First-principles data

1. B-Ta2O5 in C2/c, Sn on Ta's site: DD-RSH-CAM (remark: this charge state isn't settled) Sn displacement from the ideal lattice site, charge state +1 0.17 Å